First-principles data

When Ir substituting for Pd in Cs2PdI6 in Fm-3m (1 in 4) is calculated with DFT (PBE) (remark: doubtful: it includes the strain energy of another functional's geometry), the ΔE_sub is 0.64 eV.
We ran AM05 on Te substituting for S (site 1 of 5) in Cd4Hg2S5Se in Cm (1 in 15) (remark: doubtful: it includes the strain energy of another functional's geometry) and found that its ΔE_sub is 0.43 eV.
We ran PET-OMat-S (machine-learned potential) on Ga substituting for Sn (next to 1 Ge and 3 Si) in Sn2GeSi in R3m (1 in 14) and found that its ΔE_sub is -0.03 eV.
When a silicon dopant on a gallium site (site 1 of 2) in defect chalcopyrite ZnGa2S4 (site fraction 1/10) is calculated with DFT (PBEsol), the ΔE_sub is 1.94 eV.